DFT results

| formula | space group | system | theory | remark | dE_f/dε_∥ ((001) biaxial strain, tension positive, charge state -2, E_F = E_VBM) [meV/%] | formation energy strain slope, uniaxial tension ∥ [100], q = -2, E_F − E_VBM = 0 [meV/%] |
|---|---|---|---|---|---|---|
| monoclinic HfO2 | P21/c | Nb on Hf's site next to Sr on Hf's site, in its lowest form at each charge | r2SCAN meta-GGA | the supercell may bias an open shell's anisotropy; not checked against measurements | -294 | -157 |